Calculated properties

compound	case	method	remark	result
bare monoclinic ZrO2(-111)	reaction ZnEt2 → ZnEt* + Et* (dissociative adsorption), 1.33 nm² cell	r2SCAN+rVV10	-	vacuum-aligned highest occupied eigenvalue of the initial slab -6.88 eV; position of the initial slab's lowest empty electronic state relative to E_vac -2.72 eV; change in the supercell's outward dipole moment upon forming the adsorbed products from the surface before the step 0.07 e Å
bare AlN(10-10)	etch step *AlCl2 + HCl(g) → *AlCl2-Cl + H (on 1 N), where Cl is shared with Al (HCl splitting its H-Cl bond; once the site has reacted with 2 HCl), 0.93 nm² cell	r2SCAN+rVV10	the reference surface relaxed to a lower form; the site starts with other ligands than the equation's	pre-reaction highest occupied energy level of the slab with respect to vacuum -6.80 eV; lowest unoccupied orbital energy of the initial slab on the absolute vacuum scale -3.59 eV
OH-terminated α-cristobalite SiO₂(101) with 4.9 OH nm⁻² as single silanols	reaction O-AlMe2* + tBuOH → O-AlMe(OtBu)* + CH4 (co-reactant's ligand exchange; following O-H* + AlMe3 → O-AlMe2* + CH4; the grafted Al is bonded to one O and one OH of the surface), 1.63 nm² cell	r2SCAN+rVV10	-	vacuum-aligned highest occupied eigenvalue of the initial slab -6.67 eV; position of the initial slab's lowest empty electronic state relative to E_vac -1.56 eV; outward dipole moment of the cell at the transition state relative to the unreacted surface 0.67 e Å
a-Si₂N₂O slab carrying 1.7 NH₂, 3.4 OH and 3.4 NH per nm² of surface	etch step (*NH)2(*O)Si(OH) + HF(g) + HF(g) → (*NH)2SiF(OH) + *OH + HF(g) (HF breaking the Si-O back bond, with a second HF as the proton's relay), at the Si that starts bonded to O at 1.62, O at 1.66, N at 1.70 and N at 1.73 Å, whose 1.66 Å bond breaks, 1.18 nm² cell	r2SCAN+rVV10	its edge-sharing tetrahedra may be unusually reactive; one patch of a glass that a learned potential made; one site of one small amorphous model; the surface is metastable, as it has a lower form	position of the slab's highest occupied electronic level after the step and loss of any gaseous product (vacuum level set to zero) -6.08 eV; slab LUMO energy vs. vacuum after reaction, with any gas-phase product removed -1.61 eV; outward surface dipole change per cell from before to after the step, with any gas-phase product removed -0.33 e Å